First-principles data

HSE06 on r2SCAN geometries predicts that an O atom (bonded to 2 In and 1 Ga at 1.84 to 2.16 Å) in amorphous multicomponent oxide with In, Ga and Zn cations in a mole ratio of 1:3:6 (quenched sample no. 5, free of defects) (remark: such values missed their lab check; a learned potential made the glass) has a quadrupole coupling C_Q of ¹⁷O of 3.02 MHz.

PBEsol on r2SCAN+rVV10 geometries predicts that the Ru(0001)/w-AlN(0001)/Ru(0001) junction in short circuit (8 cation planes thick, hcp Ru strained to fit the film, abrupt single-domain model, with 2/3 N added for each outermost cation at its top interface, polarized away from the top interface) (remark: not checked against measurements) has an out-of-plane electric field in the film (negative if it opposes the polarization) of 7.3 MV/cm.

r²SCAN predicts that polar orthorhombic (Pca21) ZrO₂ with Sc on 6.25% of the cation sites and W on 3.12% of the cation sites (σ = 0, one Zr₂₉Sc₂WO₆₄ SQS supercell, coherent polarization reversal with polar/spacer layer exchange) (remark: not checked against measurements; another path to the same state is lower) has a switching barrier of 63.1 meV per formula unit.

PBEsol with a finer k-mesh on r2SCAN+rVV10 geometries gives a ferroelectric o-phase (Pca21) Hf₀.₅Zr₀.₅O₂ (001) layer between two grounded O-terminated IrO₂ (100) contacts (8 cation planes thick, ordered alloy, rutile IrO2 strained to fit the film, abrupt single-domain model, polarization counted from cubic fluorite, with 1 O added for each outermost cation at its top interface, polarized away from the top interface) (remark: not checked against measurements; the film became distorted at an interface; the reference film became distorted at an interface; includes any change in the interface's reconstruction) an energy change from the stoichiometric interface (relative to O2 at 0 K, uncorrected) of 0.54 eV per O added.

HSE06+rVV10 on r2SCAN+rVV10 geometries predicts that Ga/1H-WS₂ free-standing monolayer with a four-S vacancy cluster made of two adjacent empty columns (one Ga atom) (remark: not checked against measurements) has a barrier to pass through the sheet from where it lands of 1.83 eV.

ωB97M-V//ωB97X-D3(BJ) predicts that the gas-phase dissociative ionization e⁻ + CoCp(CO)(thf) → Co(CO)(thf)⁺ + Cp + 2 e⁻ (thf: tetrahydrofuran) (remark: not checked against measurements; the double hybrid and the other functionals disagree; a ground state's spin is unsure) has a thermochemical threshold energy at 0 K of 8.54 eV.

HSE06 on r2SCAN geometries predicts that a Ga atom (bonded to 5 O; 3.78 Å from the defect) at interstitial H (charge -1; as H on metal; nearest metals Ga at 1.7 Å, Zn at 1.9 Å, Zn at 2.6 Å, Ga at 3.1 Å and Ga at 3.3 Å) in amorphous multicomponent oxide with In, Ga and Zn cations in a mole ratio of 1:4:1 (remark: such values missed their lab check; a learned potential made the glass; usually not the lowest form at this charge) has a quadrupole coupling C_Q of ⁷¹Ga of 16.3 MHz.

RPBE-D3//r2SCAN+rVV10 predicts that Sn(NMe2)4 adsorbed on fluorinated bixbyite In2O3(111), with 3.4 bridging F per nm² (coverage 0.56 per nm², intact) (remark: not checked against measurements; a bond of the surface opens) has an adsorption energy (negative if bound) of -2.10 eV.

r²SCAN gives wurtzite-structure GaN containing 25 at.% strontium and 25 at.% hafnium relative to total cations (unstressed, one Ga₂₄Sr₁₂Hf₁₂N₄₈ SQS, uniform polarity inversion across the flat-layer hexagonal state) (remark: not checked against measurements) a switching barrier of 200.2 meV per formula unit, an energy of the reversed state relative to the start, with the dopants left in place of -4.9 meV per formula unit and a spontaneous polarization (half the charge switched along c) of 99.7 μC/cm².

r2SCAN-D4//ωB97X-D3(BJ) gives the entrance-channel complex of the gas-phase ZrCl₄ + GeH₃ → ZrCl₃ + GeH₃Cl abstraction (2S+1 = 2) (remark: not checked against measurements) an enthalpy at 298 K relative to the separated reactants of -20.0 kJ/mol.

rev-vdW-DF2 gives AlH2(N(CH3)3) adsorbed on Al/Cu-terminated θ-CuAl2(101) a net Bader charge on the adsorbate of -0.09 e, a work function change on adsorption (one adsorbate per 1.41 nm²) of -1.29 eV and a highest harmonic wavenumber of the adsorbate of 3046 cm-1.

TASK gives interstitial C near the interface of Al2O3 on 4H-SiC(0001) (4.4 Å into the 4H-SiC from interface 1, the Si face, (0001), of 4H-SiC against Al2O3, bonded to 1 C + 2 Si at charge +2, bonded to 1 C + 3 Si at charge -2) (remark: one site in one model; the same calculation in HSE06 missed its lab check) an effective correlation energy U (charge +1) of 0.55 eV, an effective correlation energy U (charge 0) of 0.67 eV and an effective correlation energy U (charge -1) of 0.42 eV.